Calculated properties

At the HSE06 level, Cd₂CuTi₂Zr (I4/mmm, tetragonal) shows a volume of 18.5 Å³/atom.
At the HSE06 level, LaCo2B2 (I4/mmm) (-3% biaxial strain in the (001) plane) shows a lowest optical phonon at the zone centre (negative if imaginary) of 125.2 cm⁻¹.
At the r2SCAN level, Sc₂YLa₃Se₃S₃ (Cm, monoclinic) (on the lattice of La3YLu2Se3S3) (remark: without LO-TO splitting) shows a highest zone-center phonon frequency of 291 cm-1.
At the PET-OMat-S (machine-learned potential) level, HfRhPtIn (I-4m2) shows a formation energy of -0.79 eV/atom.